When the (100) surface plane of ThCr2Si2-type NpFe<sub>2</sub>Ge<sub>2</sub> (d<sub>slab</sub> = 4.0 Å) is calculated with PBEsol (remark: doubtful), the net magnetic moment is 0.20 μB per atom.
We ran vdW-DF2 on Fe<sub>3</sub>W [Pm-3m] and found that its density of states within about 0.4 eV of the Fermi level is 1.022 states/eV per atom, its spin polarisation near the Fermi level is -34.91 % and its largest spin moment on one atom is 0.747 μB.
When the (11-20) surface of Ge9C [R3m] (5.8 Å film) is calculated with LDA, the density of states within about 0.2 eV of the Fermi level is 0.255 states/eV per atom.
We ran r²SCAN on CaAgAl<sub>6</sub> [P4/mmm] and found that its lattice constant a is 4.257 Å and its lattice constant c is 8.775 Å.
When the (010) surface plane of OI-hafnium oxide (d<sub>slab</sub> = 5.0 Å) is calculated with r²SCAN, the electron affinity is 3.10 eV. Experiment gives HfO2 (phase not stated) an electron affinity of 2.7 eV.
We ran LDA on a film with its surfaces parallel to the (101) planes of ScTa<sub>2</sub>Ga<sub>4</sub> (around 13 Å in thickness, indices relative to the ordered structure's axes, outermost Ga exchanged for In) and found that its work function is 4.59 eV.
When TaW<sub>2</sub>Al [Immm] is calculated with r²SCAN (remark: doubtful: this method may have relaxed the cell to another structure than the given one), the bulk modulus is 224 GPa.
When Bi<sub>3</sub>InSe<sub>6</sub> [P2<sub>1</sub>/m] is calculated with LDA (remark: doubtful: it includes the strain energy of another functional's geometry), the formation energy is -0.28 eV per atom.
When Ta<sub>6</sub>Nb<sub>2</sub>CN<sub>3</sub> [P2/m] is calculated with r²SCAN, the lattice constant a is 5.373 Å, the lattice constant b is 3.103 Å and the lattice constant c is 9.743 Å.
We ran HSE06+D3(BJ) on vanadium diselenide (VSe<sub>2</sub>) [P6<sub>3</sub>/mmc] and found that its largest spin moment on one atom is 1.496 μB.
We ran HSE06 on Tl<sub>3</sub>InSc<sub>4</sub>O<sub>8</sub> [Pm] and found that its mean distance from Tl to its 3 nearest neighbours is 2.648 Å and its mean distance from In to its 3 nearest neighbours is 2.402 Å.
We ran MACE-MPA-0 (machine-learned potential) on CrTiHfN<sub>3</sub> [P3m1] (remark: not the ground state) and found that its bulk modulus is 245 GPa.